DFT-PBEsol predicts that Si_i in zinc-blende boron nitride (net charge +2 e) (remark: from a small supercell, whose images affect the defect strongly) has a distance from Si to N (the 3 nearest N) of 1.69 Å, a stretching force constant between Si and N (the 3 nearest N) of 23.7 eV/Å², a distance from Si to N (the 4th nearest N) of 1.72 Å and a stretching force constant between Si and N (the 4th nearest N) of 20.3 eV/Å².